DFT results

Calculations on MoOCl4 adsorbed on a full inhibitor layer of ethanol (bound by EtOH + OH* → C2H5O* + H2O; 3.4 per nm²) on amorphous SiO$_{2}$ with 4.1 OH/nm² (1.45 nm² surface unit cell, gas-phase pressure of 10 Pa) with transition-state theory on r2SCAN+rVV10 (remark: not checked against measurements; one patch of a glass that a learned potential made; the slab has a lower form; with estimated vibrations) yield a log10(equilibrium coverage) of the molecularly adsorbed species at 400 °C, as a fraction of sites and with reactions neglected of -8.7. Calculations on tetrakis(dimethylamido)hafnium adsorbed on a full inhibitor layer of thiophene (bound by thiophene → C4H4S*; 2.7 per nm²), less one molecule per cell, on W (110), bare (1.48 nm² surface unit cell, gas-phase pressure of 10 Pa) with transition-state theory on r2SCAN+rVV10 (remark: not checked against measurements; with estimated vibrations) yield a log10(equilibrium coverage) of the molecularly adsorbed species at 250 °C, as a fraction of sites and with reactions neglected of -5.2. Calculations on tricarbonyl(trimethylenemethane)ruthenium adsorbed on a full inhibitor layer of bis(dimethylamino)dimethylsilane (bound by SiMe2(NMe2)2 + H* → SiC4H12N* + C2H7N; 1.8 per nm²) on amorphous Al$_{2}$O$_{3}$ with 7.2 OH/nm² (1.11 nm² surface unit cell, gas-phase pressure of 10 Pa) with transition-state theory on rev-vdW-DF2//r2SCAN+rVV10 (remark: not checked against measurements; one patch of a glass that a learned potential made; the slab has a lower form; with estimated vibrations) yield a log10(equilibrium coverage) of the molecularly adsorbed species at 250 °C, as a fraction of sites and with reactions neglected of -9.7. With transition-state theory on optB88-vdW//r2SCAN+rVV10, we obtain for (cyclopentadienyl)tris(dimethylamido)hafnium adsorbed on a full inhibitor layer of butanoic acid (bound by nPrCOOH → C4H7O2* + ½ H2; 6.3 per nm²), less one molecule per cell, on Ru (0001), bare (1.57 nm² surface unit cell, gas-phase pressure of 10 Pa) (remark: not checked against measurements; with estimated vibrations) a log10(equilibrium coverage) of the molecularly adsorbed species at 250 °C, as a fraction of sites and with reactions neglected of -8.1. Calculations on MoCl5 adsorbed on a full inhibitor layer of octylphosphonic acid (bound by OctPO3H2 + NH2* → PC8H18O3* + NH3; 4.3 per nm²), less one molecule per cell, on amorphous Si3N4 with 4.3 NH2 and 4.3 NH per nm² (1.16 nm² cell, gas at 10 Pa) with transition-state theory on rev-vdW-DF2//r2SCAN+rVV10 (remark: not checked against measurements; one patch of a glass that a learned potential made; the reference layer relaxed to a lower form; the slab has a lower form; with estimated vibrations) yield a log10(equilibrium coverage) of the molecularly adsorbed species at 400 °C, as a fraction of sites and with reactions neglected of -10.1. With transition-state theory on rev-vdW-DF2//r2SCAN+rVV10, we obtain for bis(cyclopentadienyl)dimethylhafnium adsorbed on a full inhibitor layer of (dimethylamino)trimethylsilane (bound by SiMe3(NMe2) + H* → SiC3H9* + C2H7N; 2.5 per nm²), less one molecule per cell, on amorphous HfO$_{2}$ with 6.7 OH/nm² (1.19 nm² surface unit cell, gas-phase pressure of 10 Pa) (remark: not checked against measurements; one patch of a glass that a learned potential made; with estimated vibrations) a log10(equilibrium coverage) of the molecularly adsorbed species at 250 °C, as a fraction of sites and with reactions neglected of -6.4. Calculations on tetrakis(dimethylamido)hafnium adsorbed on a full inhibitor layer of ethanol (bound by EtOH → C2H5O* + ½ H2; 6.7 per nm²), less one molecule per cell, on clean TiN(100) (1.78 nm² surface unit cell, gas-phase pressure of 10 Pa) with transition-state theory on optB88-vdW//r2SCAN+rVV10 (remark: not checked against measurements; with estimated vibrations) yield a log10(equilibrium coverage) of the molecularly adsorbed species at 250 °C, as a fraction of sites and with reactions neglected of -7.4. Calculations on bis(diethylamino)silane adsorbed on a full inhibitor layer of aniline (bound by aniline → C6H6N* + ½ H2; 2.6 per nm²), less one molecule per cell, on Mo (110), bare (1.54 nm² surface unit cell, gas-phase pressure of 10 Pa) with transition-state theory on optB88-vdW//r2SCAN+rVV10 (remark: not checked against measurements; with estimated vibrations) yield a log10(equilibrium coverage) of the molecularly adsorbed species at 250 °C, as a fraction of sites and with reactions neglected of 0.0. With transition-state theory on optB88-vdW//r2SCAN+rVV10, we obtain for tetrakis(dimethylamido)hafnium adsorbed on a full inhibitor layer of iodoethane (bound by EtI → C2H5* + I*; 2.7 per nm²) on bare Cu(111) (1.48 nm² cell, gas at 10 Pa) (remark: not checked against measurements; with estimated vibrations) a log10(equilibrium coverage) of the molecularly adsorbed species at 250 °C, as a fraction of sites and with reactions neglected of -7.5.